Computed values

r²SCAN gives PdCu$_3$Zn [C2/m] a Cu–Cu nearest-neighbor distance of 2.38 Å, a NN Cu–Zn separation of 2.50 Å and a NN Pd–Zn separation of 2.52 Å.